First-principles data

With optB86b-vdW, we obtain for triclinic HgSnF$_{8}$ [P-1] a calculated VBM–CBM gap of 0.45 eV. Calculations on Cs4ThO4 [C2/m] with HSE06 hybrid DFT yield a calculated VBM–CBM gap of 3.13 eV. With DFT (PBE), we obtain for AlBO3 [I-4m2] a calculated VBM–CBM gap of 5.71 eV. With r2SCAN meta-GGA, we obtain for NaBiGe2O6 [R3] a calculated VBM–CBM gap of 2.07 eV. Calculations on monoclinic Tl$_{2}$Sn$_{2}$S$_{3}$ [C2/c] with HSE06 hybrid DFT yield a calculated VBM–CBM gap of 1.08 eV. With HSE06 hybrid DFT, we obtain for tetragonal Ba$_{2}$Mg$_{2}$TiN$_{4}$ [P4$_{2}$/mcm] a calculated VBM–CBM gap of 2.39 eV. Calculations on triclinic NbSe$_{2}$I$_{2}$ [P-1] with HSE06 hybrid DFT yield a calculated VBM–CBM gap of 1.78 eV. With r2SCAN+rVV10, we obtain for rhombohedral RaBaTe$_{2}$ [R-3m] a calculated VBM–CBM gap of 2.03 eV.